| Crystal | Space group | Case | Method | Shear modulus of elasticity [GPa] | Young's modulus [GPa] |
|---|---|---|---|---|---|
| orthorhombic LaScO$_{3}$ | - | - | DFT-PBE | 79 | 202 |
| GdMgIr$_{4}$ | #216 | - | DFT-r2SCAN | 41 | 115 |
| cubic perovskite NaMoO$_{3}$ | - | - | DFT-PBE | 102 | 261 |
| RbCu$_{2}$I$_{3}$ | #63 | - | DFT-r2SCAN | 7 | 18 |
| VW4C4N | P3m1 | - | DFT-r2SCAN | 278 | 674 |
| Ba2GeSe4 | P21/m | - | DFT-r2SCAN | 14 | 36 |
| Ce$_{2}$CdN$_{2}$Te$_{2}$ | #137 | - | r2SCAN+rVV10 | 32 | 84 |
| CsAg2As | I41/amd | - | DFT-r2SCAN | 5 | 14 |
| Pt6Al3Si | Pmn21 | no spin | DFT-PBE | 45 | 123 |
| SrPdF$_{6}$ | #166 | - | DFT-r2SCAN | 25 | 67 |
| LaNb$_{2}$Ga$_{4}$ | #139 | no spin | DFT-r2SCAN | 55 | 142 |
| Th$_{3}$Sn | #221 | - | DFT-r2SCAN | 35 | 89 |